Task: estimate the MACE-MPA-0+D3(BJ) (machine-learned potential) result for CuAgAl2C2O2Cl8 in #1.
Answer: Voigt–Reuss–Hill shear modulus 3.98 GPa, VRH-averaged elastic modulus E 10.16 GPa, maximum zone-centre phonon frequency ω_max of the modelled cell 2107 cm-1 and polycrystalline Poisson's ratio ν (Hill average) 0.276

Q: What does PET-MAD-S 1.6 (machine-learned potential) give for Sc2O2Se in #164?
A: The Voigt–Reuss–Hill shear modulus is 71.71 GPa, the VRH-averaged elastic modulus E is 182.1 GPa, the single-crystal elastic constant C11 is 210.3 GPa, the single-crystal elastic constant C12 is 93.13 GPa, the single-crystal elastic constant C13 is 82.50 GPa and the single-crystal elastic constant C33 is 249.6 GPa.

Q: What does PBEsol give for CrSbF6 in #148?
A: The Voigt–Reuss–Hill shear modulus is 19.25 GPa, the VRH-averaged elastic modulus E is 38.26 GPa, the single-crystal elastic constant C11 is 34.06 GPa, the single-crystal elastic constant C12 is -14.46 GPa, the single-crystal elastic constant C13 is 13.02 GPa and the single-crystal elastic constant C33 is 50.11 GPa.

Task: estimate the PET-OMat-S (machine-learned potential) result for CaPtCuSi2 in I-4m2.
Answer: Voigt–Reuss–Hill shear modulus 43.94 GPa, VRH-averaged elastic modulus E 115.6 GPa, single-crystal elastic constant C11 163.8 GPa, single-crystal elastic constant C12 47.48 GPa, single-crystal elastic constant C13 87.37 GPa and single-crystal elastic constant C33 182.9 GPa

Task: estimate the PET-OMat-S (machine-learned potential) result for HgIn4Sb4Se in #160.
Answer: Voigt–Reuss–Hill shear modulus 16.42 GPa, VRH-averaged elastic modulus E 43.21 GPa, single-crystal elastic constant C11 64.99 GPa, single-crystal elastic constant C12 28.08 GPa, single-crystal elastic constant C13 23.58 GPa and single-crystal elastic constant C33 72.07 GPa

Q: What does SevenNet-l3i5 (machine-learned potential) give for Rb2TeF4Br2 in #139?
A: The Voigt–Reuss–Hill shear modulus is 3.71 GPa, the VRH-averaged elastic modulus E is 10.17 GPa, the single-crystal elastic constant C11 is 21.36 GPa, the single-crystal elastic constant C12 is 6.63 GPa, the single-crystal elastic constant C13 is 9.55 GPa and the single-crystal elastic constant C33 is 22.59 GPa.

Task: estimate the MACE-MPA-0 (machine-learned potential) result for ZnLa2SiO6 in R-3.
Answer: Voigt–Reuss–Hill shear modulus 70.55 GPa, VRH-averaged elastic modulus E 185.4 GPa, single-crystal elastic constant C11 260.1 GPa, single-crystal elastic constant C12 129.1 GPa, single-crystal elastic constant C13 102.3 GPa and single-crystal elastic constant C33 310.1 GPa

Q: What does PET-OMat-S (machine-learned potential) give for NbNiCuIn in #216?
A: The Voigt–Reuss–Hill shear modulus is 45.94 GPa, the VRH-averaged elastic modulus E is 124.9 GPa, the single-crystal elastic constant C11 is 183.2 GPa, the single-crystal elastic constant C12 is 130.8 GPa, the single-crystal elastic constant C44 is 66.87 GPa and the polycrystalline Poisson's ratio ν (Hill average) is 0.360.

Task: estimate the PET-OMAD-S (machine-learned potential) result for PtAgCu in #107.
Answer: Voigt–Reuss–Hill shear modulus 53.03 GPa, VRH-averaged elastic modulus E 143.9 GPa, single-crystal elastic constant C11 267.3 GPa, single-crystal elastic constant C12 101.4 GPa, single-crystal elastic constant C13 149.0 GPa and single-crystal elastic constant C33 183.1 GPa

Q: What does PET-MAD-S 1.6 (machine-learned potential) give for Ag2Cu3In in #189?
A: The Voigt–Reuss–Hill shear modulus is 31.89 GPa, the VRH-averaged elastic modulus E is 86.81 GPa, the single-crystal elastic constant C11 is 140.6 GPa, the single-crystal elastic constant C12 is 94.70 GPa, the single-crystal elastic constant C13 is 72.71 GPa and the single-crystal elastic constant C33 is 177.1 GPa.

Task: estimate the PET-OMat-S (machine-learned potential) result for V3CrMo in #63.
Answer: Voigt–Reuss–Hill shear modulus 36.35 GPa, VRH-averaged elastic modulus E 102.9 GPa, maximum zone-centre phonon frequency ω_max of the modelled cell 289.2 cm-1, mixing enthalpy with respect to I4/mmm V3Cr2 and I4/mmm V3Mo2 18.37 meV atom⁻¹, polycrystalline Poisson's ratio ν (Hill average) 0.415 and polycrystalline longitudinal elastic wave velocity vl 5.809 km/s

Q: What does Stillinger-Weber (force field) give for CdHg2Zn3S6 in #25?
A: The Voigt–Reuss–Hill shear modulus is 25.18 GPa, the VRH-averaged elastic modulus E is 67.97 GPa, the polycrystalline Poisson's ratio ν (Hill average) is 0.350, the polycrystalline longitudinal elastic wave velocity vl is 4.408 km/s, the isotropic aggregate VS is 2.119 km/s and the Debye temperature ΘD from the average sound velocity is 252.1 K.

Task: estimate the PET-OMAD-S (machine-learned potential) result for CuInCl4 in #82.
Answer: Voigt–Reuss–Hill shear modulus 4.81 GPa, VRH-averaged elastic modulus E 10.88 GPa, single-crystal elastic constant C11 8.55 GPa, single-crystal elastic constant C12 -0.24 GPa, single-crystal elastic constant C13 5.22 GPa and single-crystal elastic constant C33 14.93 GPa

Task: estimate the PBEsol result for Cd5PbSe6 in C2/m.
Answer: Voigt–Reuss–Hill shear modulus 30.27 GPa, VRH-averaged elastic modulus E 78.91 GPa, maximum zone-centre phonon frequency ω_max of the modelled cell 165.6 cm-1, mixing enthalpy with respect to Fm-3m PbSe and Fm-3m CdSe -9.971 meV atom⁻¹, polycrystalline Poisson's ratio ν (Hill average) 0.303 and polycrystalline longitudinal elastic wave velocity vl 3.803 km/s

Task: estimate the PET-OMat-S (machine-learned potential) result for NbWAl in #63.
Answer: Voigt–Reuss–Hill shear modulus 61.09 GPa, VRH-averaged elastic modulus E 165.0 GPa, polycrystalline Poisson's ratio ν (Hill average) 0.351, polycrystalline longitudinal elastic wave velocity vl 5.117 km/s, isotropic aggregate VS 2.453 km/s and Debye temperature ΘD from the average sound velocity 322.2 K

Q: What does PET-OMAD-S (machine-learned potential) give for Mg2AgGaTe4 in #121?
A: The Voigt–Reuss–Hill shear modulus is 14.62 GPa, the VRH-averaged elastic modulus E is 38.96 GPa, the single-crystal elastic constant C11 is 52.08 GPa, the single-crystal elastic constant C12 is 32.71 GPa, the single-crystal elastic constant C13 is 32.12 GPa and the single-crystal elastic constant C33 is 51.29 GPa.